crystal	system	functional	remark	result
otherwise H-covered Ge(110)	reaction GeH4(g) → GeH3* + H* (dissociative adsorption) at two bonded surface atoms (bare Ge and bare Ge), 1.36 nm² cell	r2SCAN+rVV10	this method missed its lab check on barriers	activation barrier relative to the adsorbed state 0.79 eV; E$_{TS}$ − E(separated reactants) 0.47 eV; reverse activation energy 2.23 eV; overall energy barrier (largest rise from any state to a later one) 0.79 eV
SiOCH, modeled as methylated amorphous SiO$_2$ with 2.8 Si-CH$_3$ and 1.4 OH per nm²	reaction C2H3O2* + H2O → AcOH + OH* at a full inhibitor layer of acetic acid (bound by AcOH + OH* → C2H3O2* + H2O; 0.7 per nm²), simulation cell cross-section 1.45 nm²	ωB97M-V//r2SCAN+rVV10	r2SCAN+rVV10 missed its lab check on layers' densities and losses; one patch of a glass that a learned potential made; the slab may have a lower form	activation energy from the adsorbed state 0.59 eV; energy of the transition state with respect to the separated reactants 0.10 eV; reaction energy with the products still adsorbed, referenced to the separated reactants -0.48 eV; energy of the separated products relative to the separated reactants 0.04 eV; by-product desorption energy 0.52 eV
hydroxylated β-Ga2O3(010), with 5.8 terminal OH and 5.8 bridging OH per nm²	etch step HBr(g) → Br (on 1 Ga) + H (on 1 OH) (HBr splitting its H-Br bond, starting over Ga and O), supercell cross-section 1.37 nm²	r2SCAN+rVV10	not checked against measurements; no saddle was found; the barrier from the intact adsorbed state is unknown	forward barrier from the starting geometry of the path 0.00 eV
otherwise H-terminated Si(001)-(2×1)	reaction GeH3* + H* → GeH2* + H2(g) (elimination from an adsorbed fragment; the group's H leaves with the other site's H) at neighbouring atoms of two dimers in one row (Si-GeH3 and Si-H), periodic surface cell, 2.36 nm²	ωB97M-V//r2SCAN+rVV10 with a CCSD(T) cluster correction	not checked against measurements	E$_{act}$ 3.18 eV; ΔE‡_rev (adsorbed products) 2.01 eV
amorphous MgSiO3	reaction Si-O + HF → Si-F + H-O of one molecule with one Si-O bond, mean over 3 typical bonds	r2SCAN+rVV10	barely checked against measurements; a learned potential made the glass; probably about 0.2 eV too low, to judge by coupled cluster on molecules; the search is unsure in glasses with a metal; many such bonds gave no path; at some sites the attacked bond doesn't fully break; at some sites a higher saddle may lie on the way; at some sites it includes the molecule's move from another atom, where it may react more easily	E$_{TS}$ − E(lowest state of the molecule beside the bond) 1.40 eV
amorphous Ta2O5 with 4.7 OH per nm², carrying the product of O-H* + Ru(EtCp)2 → O-Ru(EtCp)* + EtCpH	reaction Ru(EtCp)* + H2 → RuH(EtCp)* + H* (with that H on an atom that held the fragment), 1.27 nm² cell	HSE06-D3(BJ)//r2SCAN+rVV10	not checked against measurements; one patch of a glass that a learned potential made; the adsorbed molecule has a nearly broken bond; the slab has a lower form	activation energy from the adsorbed state 1.26 eV
amorphous HfO$_2$ with 6.7 OH/nm²	reaction SiMe3Cl → SiMe3* + Cl* (SiMe3Cl = chlorotrimethylsilane), simulation cell cross-section 1.19 nm²	rev-vdW-DF2//r2SCAN+rVV10	r2SCAN+rVV10 missed its lab check on barriers; a lower path may exist; one patch of a glass that a learned potential made	activation energy from the adsorbed state 0.99 eV; energy of the transition state with respect to the separated reactants 0.27 eV
amorphous Si3N4 with 4.3 NH2 and 4.3 NH per nm²	reaction Hf(NMe2)4 → HfC8H24N4* (in which the surface's N-Si bond parts; Hf(NMe2)4 = tetrakis(dimethylamido)hafnium), 1.16 nm² cell	r2SCAN+rVV10	this method missed its lab check on barriers; its edge-sharing tetrahedra may be unusually reactive; one patch of a glass that a learned potential made; the adsorbed molecule has a nearly broken bond; the slab has a lower form	activation energy from the adsorbed state 1.32 eV
bare Si0.5Ge0.5(100), with buckled dimers (p(2×2))	etch step CCl4(g) → CCl2 (near the surface, with no covalent bond to it) + Cl (on 1 Ge) + Cl (on 1 Si) (CCl4 breaking its C-Cl bond), 1.22 nm² cell	r2SCAN+rVV10	not checked against measurements; no saddle was found; one random arrangement of the alloy; the barrier from the intact adsorbed state is unknown	forward barrier from the starting geometry of the path 0.00 eV
TiN(111) with a full monolayer of O at the next-layer N lattice sites and 1/3 ML H bonded to O	reaction C5H13O2Si* + H* → C3H8 + C2H6O2Si* at a full inhibitor layer of trimethoxy(propyl)silane (bound by Si(nPr)(OMe)3 + H* → SiC5H13O2* + CH4O; 1.8 per nm²), simulation cell cross-section 1.62 nm²	RPBE//r2SCAN+rVV10	r2SCAN+rVV10 missed its lab check on layers' densities and losses; a higher saddle may lie on the way	ΔE‡ 1.86 eV
bare rutile TiO2(110)	etch step *Ti + *OH + HCl(g) → *Ti-Cl + H2O(g) (HCl turning OH into H2O; once the site has reacted with 1 HCl), 1.15 nm² cell	r2SCAN+rVV10	not checked against measurements; no saddle was found; sensitive to the slab's thickness	barrier height measured from the initial state of the reaction path 0.00 eV
F-terminated α-Al$_2$O$_3$(0001) (10.2 F/nm²)	ligand transfer F* + Si(CH3)4 → CH3* + SiF(CH3)3, which hands CH3 to a top Al atom (originally bonded to 2 O and 2 F), 1.37 nm^2 surface supercell	rev-vdW-DF2//r2SCAN+rVV10	r2SCAN+rVV10 missed its lab check on barriers; a higher saddle may lie on the way; the starting site has a lower form	activation barrier relative to the adsorbed state 1.00 eV; E$_{TS}$ − E$_{separated}$ reactants 0.78 eV; barrier for the reverse step, starting from the adsorbed products 1.35 eV; effective activation energy E$_a$,eff (largest uphill climb from any state to a later one, desorption included) 1.00 eV
H-precovered GaN(0001), reaction site excepted	reaction NH2* + H* → NH3(g) (recombinative desorption) at two neighbouring top atoms (B-NH2 and Ga-H), 0.75 ML H coverage, 1.05 nm² surface cell	ωB97M-V//r2SCAN+rVV10	r2SCAN+rVV10 missed its lab check on barriers; the reference surface relaxed to a lower form	E$_{act}$ 1.69 eV; ΔE‡_rev (adsorbed products) 0.70 eV; maximum uphill energy along the full pathway through desorption, from any state to any later one 2.24 eV
bare (110) face of tungsten	reaction SiMe2(C2H4CF3)(NMe2) → C7H15F3NSi* + H* (by C-H scission; SiMe2(C2H4CF3)(NMe2) = (dimethylamino)dimethyl(3,3,3-trifluoropropyl)silane), simulation cell cross-section 1.13 nm²	optB88-vdW//r2SCAN+rVV10	r2SCAN+rVV10 missed its lab check on barriers	activation energy from the adsorbed state 0.43 eV; energy of the transition state with respect to the separated reactants -0.87 eV
organosilicate glass (SiCOH) with CH2 as a quarter of its bridges (modelled as Si32C16O48H32)	reaction Si-O + HF → Si-F + H-O of one molecule with one Si-O bond, at the bond with the lowest transition state found	rev-vdW-DF2 on r2SCAN+rVV10 geometries	barely checked against measurements; the glass is a bond-switching model; probably about 0.2 eV too low, to judge by coupled cluster on molecules	E$_{TS}$ − E(lowest state of the molecule beside the bond) 0.88 eV
bare Ru(0001)	reaction Hf(NMe2)4 → C8H23HfN4* + H* (by C-H scission; Hf(NMe2)4 = tetrakis(dimethylamido)hafnium) at a full inhibitor layer of CF3COOH (bound by CF3COOH → C2O2F3* + ½ H2; 6.3 per nm²), 1.57 nm² cell	optB88-vdW//r2SCAN+rVV10	not checked against measurements; a higher saddle may lie on the way; other bonds change too; the adsorbed precursor is ionized, so this holds only at about one per cell; the inhibitors move aside, over an unknown barrier	activation energy from the adsorbed state 3.54 eV
otherwise H-terminated 4H-SiC(0001) with bilayer steps	reaction SiH2Cl* + H* → SiH2* + HCl(g) (elimination from an adsorbed fragment; the group's Cl leaves with the other site's H, and its Si atom bonds to that site) at an atom of a step's edge and a top atom bonded to it (C-SiH2Cl and Si-H), periodic surface cell, 2.62 nm²	ωB97M-V//r2SCAN+rVV10 with a CCSD(T) cluster correction	not checked against measurements	forward barrier from the beginning of the reaction path 3.22 eV; ΔE‡_rev (adsorbed products) 0.56 eV
hydroxylated monoclinic ZrO2(-111), with 4.5 bridging OH per nm², carrying the product of O-H* + Ru(EtCp)2 → O-Ru(EtCp)* + EtCpH	reaction Ru(EtCp)* + H2 → RuH* + EtCpH, simulation cell cross-section 1.33 nm²	optB88-vdW//r2SCAN+rVV10	not checked against measurements; a lower path may exist; the precursor's own reaction is doubtful	activation energy from the adsorbed state 1.17 eV; energy of the transition state with respect to the separated reactants 1.06 eV